First-principles data

α-Al2O3(1-102) (initially bare) at a coverage of 12.3 HF/nm², reaction HF(g) → HF(surface, split or whole), 1.22 nm² supercell; (RPA+rSE)@PBEsol//r2SCAN+rVV10 (remark: not checked against measurements; a rebuilt layer, which a real surface needn't reach); ΔE_r averaged over coverage from 0 to this value: -1.70 eV
the reaction NiCp(NO)* → Ni(Cp)* + NO* on Ni/Si-terminated NiSi(111) precovered with 2.6 N(CH3)2 per nm², 1.16 nm² cell; harmonic transition-state theory on optB88-vdW//rev-vdW-DF2 (remark: the same calculation in rev-vdW-DF2 missed its lab check on clean surfaces' barriers; the layer rearranges into a higher form than its reference, and a lower one may exist; an adsorbed state may be short-lived; may be too fast, as any rise to the separated fragments isn't counted); log₁₀ of the forward rate constant k_f (s⁻¹) at 200 °C: 5.6; log₁₀ of the forward rate constant k_f (s⁻¹) at 300 °C: 6.9; log₁₀ of the forward rate constant k_f (s⁻¹) at 400 °C: 7.8
wurtzite AlN, Se incorporated on the N sublattice (SeN), charge 0, spin 1/2, about Cs symmetry, nucleus: N with 4 Al at 1.86 to 1.90 Å, 1.88 Å from the atom with the most spin, mean of 2 alike; r2SCAN on HSE06 geometries (remark: in a test radical the isotropic part was over 25% off the all-electron value); ¹⁴N Fermi contact hyperfine constant: 37.4 MHz; ¹⁴N dipolar HFCC A_dip (A∥ = A_iso + 2A_dip): 2.21 MHz
reaction Al(acac)(CH3)* → Al(CH3)* + acac* on Al/Cu-terminated η2-CuAl(001) (axes b < c < a), acac: acetylacetonate; r2SCAN+rVV10//rev-vdW-DF2 (remark: the same calculation in rev-vdW-DF2 missed its lab check); E_a from the adsorbed reactant: 1.94 eV
a-InGaZnO (In:Ga:Zn = 1:4:1), O atom (bonded to 2 Ga and 2 Zn; 3.49 Å from the defect) at an O vacancy with one H 3.1 Å away (charge -1; as H on metal; the missing O was bonded to 3 Ga; the metals nearest to the vacant site are Ga at 1.6 Å, Ga at 2.3 Å, Ga at 2.6 Å, Ga at 3.0 Å and Zn at 3.2 Å); HSE06 on r2SCAN geometries (remark: such values missed their lab check; a learned potential made the glass; it may ionize in a larger cell; metals trap two of the electrons, and in HSE06 such forms are almost never as stable as charge +1; includes a lasting rearrangement of the glass); ¹⁷O quadrupole coupling C_Q (eQV_zz/h): 2.75 MHz
surface reaction Si2Cl6* → SiCl2SiCl3* + Cl* over PtSi(011), Si-terminated, axes b < a < c, with a preadsorbed Si density of 15.8 per nm², supercell area of 1.58 nm²; RPBE//rev-vdW-DF2 (remark: the search may have missed a lower arrangement of the layer; DFT didn't follow the whole path; it binds differently on the clean surface); transition-state destabilization relative to the clean surface, both energies referenced to the gas (positive = less stable): 0.09 eV
a-HfO2 on a-In3GaZn2O8, O atom (bonded to 3 Hf at 2.00 to 2.10 Å; 2.3 Å from the defect's centre; 3.2 Å into the amorphous HfO2 from the interface) at an O vacancy (charge +2; 5.5 Å into the amorphous HfO2 from the interface) in a stack; PBEsol ΔSCF on HSE06 geometries (remark: atoms' shifts narrowly missed their lab check; one small model of the interface; includes a wider rearrangement of the stack; atoms move off their sites); O 1s CLS, screening part (ref. mean line inside defect-free a-HfO2): 0.09 eV
gaseous SiI(OMe)2, name: iododimethoxosilicon; G0W0@ωB97X-D3(BJ)//ωB97X-D3(BJ) (remark: not checked against measurements); ionization energy of occupied level 19, counted from the highest, degenerate levels grouped: 22.7 eV; ionization energy of occupied level 20, counted from the highest, degenerate levels grouped: 23.2 eV; ionization energy of occupied level 21, counted from the highest, degenerate levels grouped: 31.4 eV; ionization energy of occupied level 22, counted from the highest, degenerate levels grouped: 31.9 eV
polar orthorhombic (Pca21) Hf0.5Zr0.5O2, (101) film at +2% biaxial strain, one quasi-random Hf16Zr16O64 cell, uniform polarization reversal with the polar and spacer layers swapping roles; LDA (remark: not checked against measurements); spontaneous polarisation along c, taken as half the switched charge: 51.4 μC/cm2
beta-N4Si3, vacancy-Al pair (VN–AlSi), 3-fold Si-coordinated N site, mean distance 1.73 Å, total magnetic moment 0 μB for q = 0 and 1 μB for q = -1; HISS (remark: such values missed their lab check); PL FWHM (0 K, electron capture, initial charge 0): 0.58 eV; 0 K emission peak width (FWHM) for capture of a VBM hole by the -1 charge state: 0.56 eV
the reaction MoP(PF3)3* → MoP(PF3)2* + PF3* on Mo/N-terminated β-Mo2N(001); harmonic transition-state theory on r2SCAN+rVV10//rev-vdW-DF2 (remark: the same calculation in rev-vdW-DF2 missed its lab check on barriers; the program warned about an electronic state; only an estimate, as no saddle converged); log₁₀ of the forward rate constant k_f (s⁻¹) at 200 °C: 10.4; log₁₀ of the forward rate constant k_f (s⁻¹) at 300 °C: 11.0; log₁₀ of the forward rate constant k_f (s⁻¹) at 400 °C: 11.3; log10 of the reverse reaction rate per site in s⁻¹ at unit coverages and 300 °C: 13.1
CHCHCHCHC on Pt(111); r2SCAN+rVV10//rev-vdW-DF2 (remark: the same calculation in rev-vdW-DF2 missed its lab check); formation energy w.r.t. CH4(g) + H2(g): 4.87 eV
an extra Co atom in amorphous Na2Si2O5, Fermi level at mid-gap; r2SCAN+rVV10 on r2SCAN geometries (remark: not checked against measurements; a learned potential made the glass); q of the most stable charge state: 2 e
bulk AlAs (F-43m) in which 1.56% of the aluminum sites are occupied by carbon (impurity density 3.4×10²⁰ cm⁻³), periodic dopants in charge state q = 0, undoped lattice parameters from r2SCAN, w/o SOC; r²SCAN (remark: not checked against measurements; one dopant per cell can't show mixed charge states); host-band free-carrier density normalised to the dopant density: 0.00
GaInO4Zn in R3m, As incorporated on the O sublattice (AsO), ordered configuration, O site (1 Ga, 3 Zn neighbors), charge state q = 0, 1 unpaired e⁻, orientationally averaged; r2SCAN + T-matrix and Boltzmann transport (remark: this method missed its lab check; leaves out scattering by the defect's spin or reorientation; rough, as it's largely extrapolated to long waves; the real, disordered material conducts heat much less well); κ_L at 300 K with 1 × 10²¹ defects/cm³: 6.04 W/m·K
galena (PbS), W incorporated on the Pb sublattice (WPb); r2SCAN+rVV10; net atomic charge of W from Bader analysis, defect charge state +4: 1.93 e; net atomic charge of W from Bader analysis, defect charge state +3: 1.81 e; net atomic charge of W from Bader analysis, defect charge state +2: 1.68 e